FeNi₂PdN (space group P4/mmm) / DFT (r2SCAN) / elastic constant C11: 362 GPa / elastic constant C12: 143 GPa / elastic constant C13: 139 GPa / elastic constant C33: 358 GPa / elastic constant C44: 71.7 GPa / elastic constant C66: 56.9 GPa
Rh₄PtIn₅ (space group P4/mmm) / DFT (r2SCAN) / elastic constant C11: 217 GPa / elastic constant C12: 131 GPa / elastic constant C13: 161 GPa / elastic constant C33: 188 GPa / elastic constant C44: 77.9 GPa / elastic constant C66: 72.4 GPa
Y₂RhSi (space group Amm2) / DFT (r2SCAN) / elastic constant C44: 35.6 GPa / elastic constant C55: 34.9 GPa / elastic constant C66: 43.7 GPa
VZn2Al (space group P4/mmm) / DFT (r2SCAN) / elastic constant C11: 197 GPa / elastic constant C12: 65.0 GPa / elastic constant C13: 54.6 GPa / elastic constant C33: 192 GPa / elastic constant C44: 102 GPa / elastic constant C66: 99.0 GPa
Zr₅Ti₇O₂₄ (space group Pc) / DFT (r2SCAN) / elastic constant C46: 0.1 GPa
Sc₃MgAg (space group Cmcm) / DFT (r2SCAN) / elastic constant C44: 57.3 GPa / elastic constant C55: 26.6 GPa / elastic constant C66: 54.7 GPa
Sr₃Ni₂Ge₄ (space group C2/m) / DFT (r2SCAN) / elastic constant C46: -3.5 GPa
Ni12PtGa3 (space group P4/mmm) / DFT (r2SCAN) / elastic constant C11: 280 GPa / elastic constant C12: 172 GPa / elastic constant C13: 168 GPa / elastic constant C33: 277 GPa / elastic constant C44: 123 GPa / elastic constant C66: 128 GPa
MgCoB₄ (space group Pbam) / DFT (r2SCAN) / elastic constant C11: 482 GPa / elastic constant C12: 132 GPa / elastic constant C13: 80.5 GPa / elastic constant C22: 477 GPa / elastic constant C23: 81.8 GPa / elastic constant C33: 374 GPa
MgIrPdAl (space group F4̄3m) / DFT (r2SCAN) / elastic constant C11: 200 GPa / elastic constant C12: 156 GPa / elastic constant C44: 99.3 GPa
CuNiP₂O₇ (space group C2) / r2SCAN+U / elastic constant C44: 73.8 GPa / elastic constant C55: 76.2 GPa / elastic constant C66: 34.7 GPa / elastic constant C15: 21.4 GPa / elastic constant C25: 31.8 GPa / elastic constant C35: 45.6 GPa
Sc₄AlSnN₂ (space group P6̄m2) / DFT (r2SCAN) / elastic constant C11: 228 GPa / elastic constant C12: 62.6 GPa / elastic constant C13: 55.2 GPa / elastic constant C33: 235 GPa / elastic constant C44: 79.2 GPa
Sr2UO5 (space group P21/c) / DFT (r2SCAN) / elastic constant C44: 33.0 GPa / elastic constant C55: 24.0 GPa / elastic constant C66: 48.3 GPa / elastic constant C15: 3.1 GPa / elastic constant C25: -2.8 GPa / elastic constant C35: -0.4 GPa
rutile-type chromium dioxide / r2SCAN+U / elastic constant C11: 308 GPa / elastic constant C12: 226 GPa / elastic constant C13: 164 GPa / elastic constant C33: 489 GPa / elastic constant C44: 137 GPa / elastic constant C66: 236 GPa
C₈H₆Cl₃NO (space group Pc) / r2SCAN+rVV10 / elastic constant C44: 14.3 GPa / elastic constant C55: 7.1 GPa / elastic constant C66: 2.3 GPa / elastic constant C15: -1.3 GPa / elastic constant C25: 2.0 GPa / elastic constant C35: -1.0 GPa
ordered V₃W₀.₅Mo₀.₅ (space group Amm2) / DFT (r2SCAN) / elastic constant C44: 44.7 GPa / elastic constant C55: 87.1 GPa / elastic constant C66: 42.5 GPa